Computed values

Fr2AsCl5 (space group I4mm)
functional: PET-MAD-S 1.6 (machine-learned potential)
cell volume per atom: 34.6 Å^3/atom